First-principles data

When Si incorporated on the P sublattice (site 4 of 6) in triclinic In6AlP6As (P1) (1 in 12) is calculated with DFT (PBEsol), the substitution energy is 1.85 eV.
When tetragonal UGeTe (100) (I4/mmm) (8.1 Å film) is calculated with DFT (LDA) (remark: doubtful: it includes the strain energy of another functional's geometry), the surface energy is 1.37 J/m2.
We ran hybrid DFT (HSE06) on monoclinic RuAsSe (100) (P21/c) (11.2 Å film) (remark: doubtful: it includes the strain energy of another functional's geometry) and found that its surface energy is 1.17 J/m2.
We ran hybrid DFT (HSE06) on a (10-10) slab of Ta2Fe3Co (about 12 Å thick (on the ordered crystal's own axes), with Mn for the outermost Fe) (remark: doubtful: the cells may be in different spin or electronic states, so their differences needn't come from the stated change) and found that its net moment is 1.55 μB/atom.
When As incorporated on the Bi sublattice in eulytite-type Bi4Ge3O12 (1 in 8) is calculated with MACE-MPA-0 (machine-learned potential), the substitution energy is 0.67 eV.
We ran DFT (PBEsol) on tetragonal Ni3Pt5Si8Ge8 (I4/mmm) and found that its energy of formation is -0.39 eV/atom.
We ran DFT (r2SCAN) on monoclinic ordered Sc0.25In0.5Ga0.25N (010) (C2/m) (6.4 Å film) and found that its mean distance to the nearest neighbour is 2.026 Å, its distance between the film's outermost nuclei is 5.503 Å and its shortest distance between two atoms is 1.878 Å.
When a neutral Hg vacancy in NaBaHgSb (F-43m) (32-atom cell) is calculated with BLYP, the theoretical widest gap near the Fermi level is 0.937 eV and the theoretical gap between filled and empty levels is 0.937 eV.